DFT results

| compound | space group | system | functional | isotropic ¹¹B hyperfine coupling a [MHz] | axial ¹¹B hyperfine coupling b (A∥ = a + 2b) [MHz] | quadrupole coupling eQVzz/h of ¹¹B [MHz] | net spin on the atom (in its Voronoi cell) [electrons] |
|---|---|---|---|---|---|---|---|
| h-BN | P63/mmc | C on B's site next to a vacancy of N, at the measured lattice, charge +1, spin 1/2, about C2v symmetry, nucleus: B with 3 N at 1.44 to 1.50 Å, 2.45 Å from the atom with the most spin, mean of 2 alike | DD-PBE0 on HSE06 geometries | 6.74 | 1.75 | 3.64 | 0.008 |